Computed values

| compound | symmetry | theory | remark | formation energy from the elements [eV per atom] | experimental value |
|---|---|---|---|---|---|
| Ba2AuSbS4 | Pmmm | DFT-PBEsol | - | -0.95 | - |
| copper aluminum dioxide | P4mm | DFT (LDA) | - | -1.55 | - |
| Pb2TiZrO6 | P4/mmm | SevenNet-0 (machine-learned potential) | - | -2.35 | - |
| GeSi3C3Sn | P3m1 | PET-OMat-S (machine-learned potential) | doubtful: it includes the strain energy of another functional's geometry | 0.01 | - |
| Ti5CoAl10 | P4mm | PET-OMat-S (machine-learned potential) | - | -0.41 | - |
| PtNi3Ge2Si2 | Pm | DFT (r2SCAN) | doubtful: it includes the strain energy of another functional's geometry | -0.42 | - |
| Nb3Cr2N5 | C2/m | DFT (r2SCAN) | doubtful: it includes the strain energy of another functional's geometry | -0.98 | - |
| Y4As2Te3 | P-6m2 | DFT (LDA) | - | -1.01 | - |
| Na2V9O19 | C2/m | PBE+U | - | -2.41 | - |
| zincblende scandium(III) nitride | F-43m | DFT-PBEsol | - | -1.73 | ScN (Fm-3m): formation enthalpy -285 kJ/mol (298 K) |
| zirconium(IV) selenide | Fm-3m | DFT (LDA) | doubtful: it includes the strain energy of another functional's geometry | -1.06 | - |
| Pb2TiReO6 | Fm-3m | DFT (r2SCAN) | doubtful: it includes the strain energy of another functional's geometry | -1.92 | - |
| CsCrOF3 | Pbam | PBE+U | - | -2.65 | - |
| Hf2NbTiO8 | I-42m | DFT-PBEsol | - | -3.20 | - |
| CuPt-type GaAs0.5Sb0.5 | - | DFT-PBE | - | -0.23 | - |
| ordered InSb0.25P0.75 | P-43m | DFT-PBEsol | - | -0.14 | - |